Simulation summary

Crystal; Symmetry; Theory; Result
LaPtIn; P-62m; r²SCAN; "interband ε_2 at 3 eV 10; interband ε_2 at 5 eV 8.6"
ZnTi4N2S; P-6m2; r²SCAN; "interband ε_2 at 0.5 eV 59; interband ε_2 at 0.75 eV 49; interband ε_2 at 1 eV 45; interband ε_2 at 1.25 eV 34; interband ε_2 at 1.5 eV 27; interband ε_2 at 2 eV 19"
CoZn; P4/mmm; r²SCAN; "interband ε_2 at 0.5 eV 43; interband ε_2 at 0.75 eV 47; interband ε_2 at 1 eV 57; interband ε_2 at 1.25 eV 48; interband ε_2 at 1.5 eV 31; interband ε_2 at 2 eV 16"
Sc2TiNi3; Immm; r²SCAN; "interband ε_2 at 0.5 eV 52; interband ε_2 at 0.75 eV 37; interband ε_2 at 1 eV 34; interband ε_2 at 1.25 eV 34; interband ε_2 at 1.5 eV 26; interband ε_2 at 2 eV 18"
Sn6AsTe3S2; C2/m; r2SCAN+rVV10; "interband ε_2 at 3 eV 18; interband ε_2 at 5 eV 4.0"
In12GaSn3; P4/mmm; r²SCAN; "interband ε_2 at 0.5 eV 113; interband ε_2 at 0.75 eV 76; interband ε_2 at 1 eV 42; interband ε_2 at 1.25 eV 48; interband ε_2 at 1.5 eV 37; interband ε_2 at 2 eV 19"
Ru5Rh; Cm; r²SCAN; "interband ε_2 at 0.5 eV 95; interband ε_2 at 0.75 eV 65; interband ε_2 at 1 eV 53; interband ε_2 at 1.25 eV 44; interband ε_2 at 1.5 eV 45; interband ε_2 at 2 eV 54"
Zr4BN2; Cmcm; r²SCAN; "interband ε_2 at 0.5 eV 50; interband ε_2 at 0.75 eV 34; interband ε_2 at 1 eV 35; interband ε_2 at 1.25 eV 29; interband ε_2 at 1.5 eV 25; interband ε_2 at 2 eV 15"
CsCePdS3; P21/m; r2SCAN+rVV10; "interband ε_2 at 3 eV 3.6; interband ε_2 at 5 eV 3.0"
SrRhCuZn; R3m; r²SCAN; "interband ε_2 at 3 eV 7.9; interband ε_2 at 5 eV 3.3"
LiCuZn6; Pmm2; r²SCAN; "interband ε_2 at 0.5 eV 118; interband ε_2 at 0.75 eV 38; interband ε_2 at 1 eV 16; interband ε_2 at 1.25 eV 8.7; interband ε_2 at 1.5 eV 7.4; interband ε_2 at 2 eV 23"
Mg2Ag6Zn; P42/mnm; r²SCAN; "interband ε_2 at 0.5 eV 230; interband ε_2 at 0.75 eV 83; interband ε_2 at 1 eV 28; interband ε_2 at 1.25 eV 12; interband ε_2 at 1.5 eV 6.6; interband ε_2 at 2 eV 3.1"
Mg14SiBi; P-6m2; r²SCAN; "interband ε_2 at 0.5 eV 118; interband ε_2 at 0.75 eV 98; interband ε_2 at 1 eV 79; interband ε_2 at 1.25 eV 55; interband ε_2 at 1.5 eV 47; interband ε_2 at 2 eV 23"
Co3Si; Fm-3m; r²SCAN; "interband ε_2 at 0.5 eV 3.9; interband ε_2 at 0.75 eV 6.9; interband ε_2 at 1 eV 8.1; interband ε_2 at 1.25 eV 8.8; interband ε_2 at 1.5 eV 8.8; interband ε_2 at 2 eV 23"
SrMn2C2; I4/mmm; r²SCAN; "interband ε_2 at 0.5 eV 17; interband ε_2 at 0.75 eV 13; interband ε_2 at 1 eV 13; interband ε_2 at 1.25 eV 14; interband ε_2 at 1.5 eV 9.9; interband ε_2 at 2 eV 11"
MoRu3; Pmm2; r²SCAN; "interband ε_2 at 0.5 eV 127; interband ε_2 at 0.75 eV 62; interband ε_2 at 1 eV 58; interband ε_2 at 1.25 eV 49; interband ε_2 at 1.5 eV 46; interband ε_2 at 2 eV 43"